Computed values

Within HSE, the (010) surface of CaO3 in Aea2 (9.1 Å film) is found to have an ionization potential of 6.0 eV.

Within r²SCAN, a (001) film of AuIn (about 13 Å thick, with Pd for the outermost In) (remark: doubtful) is found to have a density of states within about 0.2 eV of the Fermi level of 0.310 states/eV per atom.

P substituting for Si in a sheet of SiC (6.25% P) was studied in HISS, where its net spin moment of the cell equals 1 μB and its largest spin moment on one atom equals 0.168 μB.

Within GGA-PBEsol, neutral Y on the Pd site (next to 4 Ca and 8 Pd) in Pd6YCa in P4/mmm (32-site supercell, all Δμ = 0 relative to the elemental phases) is found to have a formation energy of -1.1 eV.

Within GGA-PBEsol, ZrHfAsP in P-3m1 is found to have an elastic constant C33 of 246.5 GPa, an elastic constant C44 of 134.4 GPa, a Poisson's ratio (Hill average) of 0.259, a longitudinal speed of sound in a polycrystal of 5.479 km/s, a transverse speed of sound in a polycrystal of 3.125 km/s and an elastic Debye temperature of 390.5 K.

Within r²SCAN, Cu substituting for Au in Lu2Au2In in P4/mbm (1 in 12) is found to have a substitution energy of 1.1 eV.

Within HSE, a Se-for-O substitution (next to 4 Sc) in ScO2 in C2/m (substitution level 1/16) is found to have a theoretical widest gap near the Fermi level of 4.242 eV and a theoretical gap between filled and empty levels of 4.242 eV.

Within GGA-PBEsol, the (11-20) surface of ZnLaAsN in P6_3mc (6.0 Å slab) is found to have a density of states within about 0.2 eV of the Fermi level of 0.909 states/eV per atom.

Within GGA-PBEsol, Cu2AuAgF12 in C2 is found to have a largest spin moment on one atom of 0.302 μB and an energy of mixing from AgCuF6 and AuCuF6 in the P312 structure of -11.09 meV/atom.

A Ni-for-Zn substitution in ZnSe (12.5% Ni doping) was studied in HSE (remark: doubtful: the cells may be in different spin or electronic states, so their differences needn't come from the stated change), where its theoretical widest gap near the Fermi level equals 0.838 eV, its theoretical gap between filled and empty levels equals 0.838 eV and its largest spin moment on one atom equals 1.512 μB. When undoped ZnSe (F-43m) is measured, the band gap is 2.69 eV (direct).

The (1 0 1) surface of ZrMgN2 in I4_1/amd (8.0 Å slab) was studied in r²SCAN, where its mean distance to the nearest neighbour equals 2.108 Å, its distance between the film's outermost nuclei equals 6.755 Å and its shortest distance between two atoms equals 2.053 Å.

The (11-20) surface of Ca4Mg3 in R-3 (14.9 Å film) was studied in HSE (remark: doubtful: it includes the strain energy of another functional's geometry), where its surface energy equals 0.6 J/m2.